DFT results

Formula; Case; Functional; Remark; Shortest bond length Ta-Cl [Å]; Longest bond length Ta-Cl [Å]; Shortest bond length Ta-O (to the surface) [Å]; Longest bond length Ta-O (to the surface) [Å]; Height above the adsorbate-free surface's top heavy atom [Å]
clean β-Ga2O3(010) slab; "Ta atom (in Cl4Ta; bonded to 4 Cl, and to 2 O of the surface) of reacted TaCl5 (split into Cl4Ta (on Ga and O) and Cl (on Ga)), surface coverage 0.73 nm⁻²"; r²SCAN+rVV10; "the surface is metastable, as it has a lower form; other products may be lower"; 2.34; 2.71; 1.83; 1.85; 1.6